{"compound": "bare W(110)", "system": "surface W atom (bonded to H and 10 W, and to C of the adsorbate; level with the adsorbate-free surface's top heavy atom; one of 2 alike) beside intact adsorbed MgCp2, coverage 0.88 per nm²", "method": "PBEsol ΔSCF on r²SCAN+rVV10 geometries", "remark": "its lab check passed, but had no case like this; partly dissociated, with a bond stretched by over 18%", "core-level W 4f7/2 binding energy (from the Fermi level, calibrated to one measured line) [eV]": 31.11, "core-level W 4f7/2 binding-energy shift (relative to the substrate's own line) [eV]": -0.28}